Q: What does r²SCAN+rVV10 give for the band of the rock of SiH2 bonded to Cl and Si (mixed with the motion of the slab's own bonds; one mode per cell) at the reacting site after the step SiH2Cl2(g) → SiH2Cl* + Cl* (at the two atoms of one dimer (bare Si and bare Si)) on (2×1) Si(001) with H termination everywhere else (simulation cell of 2.4 nm²) (remark: the product may have lower forms)?
A: The share of the named motion in the band is 56 %.

Task: estimate the r²SCAN+rVV10 result for the band of the skeletal bend at C bonded to three C and N (mixed with the skeletal bend at Mo bonded to three N and O; rock of CH3 bonded to C; the 2nd highest in wavenumber of 3 such; one mode per cell) at the reacting site after the step O-H* + Mo(NtBu)2(NMe2)2 → O-Mo(NtBu)2(NMe2)* + HNMe2 on α-cristobalite SiO2(101) slab bearing 4.9 single silanols (≡Si-OH) per square nanometer of surface (simulation cell of 1.6 nm²) (remark: the product may have lower forms).
Answer: share of the named motion in the band 46 %